When Pb3HfTi2O9 in Cmmm is calculated with LDA, the effective mass of electrons is 0.69 mₑ.

We ran PET-OMat-S (machine-learned potential) on TiMoAlC in P-3m1 (+3% biaxial strain in the (0001) plane, other dimensions held) (remark: without LO-TO splitting) and found that its top zone-centre optical mode is 605 cm^-1.

When BaO3Y in Imma is calculated with AM05 (remark: without LO-TO splitting), the top zone-centre optical mode is 624 cm^-1.

We ran PBE on CdMgO4Zn2 in P3m1 (ε_biax = -0.5% in the (0001) plane) and found that its unit-cell edge length a is 3.337 angstrom, its cell parameter along the c axis is 11.06 angstrom, its density is 5.161 g/cm^3, its average nearest-neighbor distance is 2.012 angstrom, its shortest Mg–neighbor distance in the first coordination shell is 1.989 angstrom and its maximum distance from Mg to its first-shell neighbors is 2.012 angstrom.

We ran PBE on Zr6CN3 in R3 (-4.5% biaxial strain in the (0001) plane) and found that its electronic density of states near the Fermi level (within about 0.2 eV) is 0.637 states/eV per atom, its E_strain is 77.15 meV/atom and its mean in-plane stress σ∥ (positive = tensile) is -19.12 GPa.

We ran PBE on GeN8Si4Zr in R3m (+2% (11-20) biaxial strain, out-of-plane dimension fixed) and found that its average nearest-neighbor distance is 1.880 angstrom, its shortest Si–neighbor distance in the first coordination shell is 1.758 angstrom and its maximum distance from Si to its first-shell neighbors is 2.057 angstrom.

When cubic NaTaO3 in Pm-3m (+3% uniaxial strain along [001], other dimensions held) is calculated with SevenNet-0+D3(BJ) (machine-learned potential), the E_strain is 13.96 meV/atom and the applied uniaxial stress (σ > 0 for tension) is 11.41 GPa.

When a sheet of TiSnS4 (+2.4% biaxial strain in its plane) is calculated with r²SCAN, the ionization potential is 6.91 eV.